Within PET-MAD-S 1.6+D3(BJ) (machine-learned potential), SrBiBS$_{4}$ (No. 12) (remark: without LO-TO splitting) is found to have a highest-frequency Γ mode without LO–TO splitting of 913 cm-1.
Zn5Se2Te3 (Imm2) was studied in DFT-PBEsol (remark: without LO-TO splitting), where its highest-frequency Γ mode without LO–TO splitting equals 215 cm-1.
Within DFT-PBEsol, Pd3Sn4 (R-3m) (remark: without LO-TO splitting) is found to have a highest-frequency Γ mode without LO–TO splitting of 209 cm-1.
Within MACE-MPA-0 (machine-learned potential), GdScSb (No. 129) (remark: without LO-TO splitting) is found to have a highest-frequency Γ mode without LO–TO splitting of 226 cm-1.